{"compound": "Ba₂EuPuO₆", "space_group": "P2₁/c", "method": "r²SCAN", "net spin moment [μB/atom]": 0.00}
{"compound": "Rb₃U₂PuO₉", "space_group": "P-3m1", "method": "r²SCAN", "net spin moment [μB/atom]": 0.00}
{"compound": "Na₃Cu₂IrO₆", "space_group": "C2/m", "method": "r2SCAN+U", "net spin moment [μB/atom]": 0.00}
{"compound": "La₂Si", "space_group": "Pnma", "method": "r²SCAN", "net spin moment [μB/atom]": 0.60}
{"compound": "Li₄PaPu₃S₈", "space_group": "R-3m", "method": "r²SCAN", "net spin moment [μB/atom]": 1.06}
{"compound": "TiIr₂Cu", "space_group": "P4/mmm", "method": "r²SCAN", "net spin moment [μB/atom]": 0.09}
{"compound": "RbCoRuF₆", "space_group": "P-1", "method": "r2SCAN+U", "net spin moment [μB/atom]": 0.11}
{"compound": "ordered Zr₀.₂₅Ti₀.₇₅Au", "space_group": "P4mm", "method": "r²SCAN", "net spin moment [μB/atom]": 0.00}
{"compound": "Ti2CrMn5B2", "space_group": "P4/mbm", "method": "r²SCAN", "net spin moment [μB/atom]": 0.62}
{"compound": "CsSeF₆", "space_group": "R-3m", "method": "r²SCAN", "net spin moment [μB/atom]": 0.00}
{"compound": "V2MnIr2CuGa2", "space_group": "P-4m2", "method": "r²SCAN", "net spin moment [μB/atom]": 0.00}
{"compound": "Fe₂₂ZnC₆", "space_group": "Fm-3m", "method": "r²SCAN", "net spin moment [μB/atom]": 1.84}